We ran DFT (r2SCAN) on Y2HfZrN4 (P2/m) (remark: doubtful) and found that its average DOS within approximately ±0.4 eV of the Fermi level is 0.262 states/eV per atom. We ran r2SCAN+SOC on a neutral Au vacancy (V_Au) in In3AuPd5 (P6_3/mcm, no. 193) (simulation box of 36 atoms) and found that its average DOS within approximately ±0.4 eV of the Fermi level is 0.342 states/eV per atom.